reaction Ru(cymene)(tmm)(g) + 19 O2(g) → Ru(s) + 14 CO2(g) + 10 H2O(g), cymene: p-cymene, tmm: trimethylenemethane by ωB97M-V with measured sublimation enthalpies (remark: this method missed its lab check) => ΔHr at 298 K -82.42 eV
reaction Rh(C2H4)2(acac)(g) + 3/4 CH3OH(g) → Rh(s) + 2 C2H4(g) + 3/2 C2H2(g) + 11/4 CO(g) + 7/2 H2(g), acac: acetylacetonate by ωB97M(2) with measured sublimation enthalpies (remark: the same calculation in ωB97M-V missed its lab check) => ΔHr at 298 K 6.05 eV
the reaction Mo((CH3)3CN)2(N(CH3)2)2(g) + 8 CH3OH(g) → Mo(s) + 2 HN(CH3)2(g) + 8 HCHO(g) + N2(g) + 8 CH4(g) by ωB97M-V with measured sublimation enthalpies (remark: this method missed its lab check) => ΔHr at 298 K 1.50 eV